Computed values

RhCuZn2Sb2(1 0 1) surface in I-42d, #122 by r2SCAN+rVV10 → surface energy σ 1.1 J m⁻²
Al4BiSb3(0 1 0) surface in Pmn2_1, #31 by r2SCAN+rVV10 → surface energy σ 0.6 J m⁻²